{"formula": "Ga at the Σ11 symmetric tilt grain boundary of bcc Mo with boundary plane (332) and tilt axis [1-10]", "case": "solute concentration at the boundary of 1 atom/0.93 nm²", "xc": "r²SCAN", "remark": "only its sign was checked against measurements", "Rice-Wang change in work of separation per solute atom, solute at its most stable site on either fracture surface (negative if embrittling) [eV]": -0.91, "change in ideal work of separation per area, solute in its most stable free-surface site on either side [J m⁻²]": -0.16}